DFT results

compound	system	functional	remark	energy of the final state relative to the neutral passivated site alone and an electron at the conduction edge of Si [eV]
Si(001)/Si4O5N2 system	Si dangling bond (backed by three Si, a centre of the Pb family) near the interface, 0.9 Å into the Si from interface 1, total charge -1, reaction: Si-H → bare Si + H in a nearby bond	HSE06	one path at one site in one model; an end point may not be fully relaxed; the path dips below its end; the products have a lower arrangement; this method missed its lab check	2.41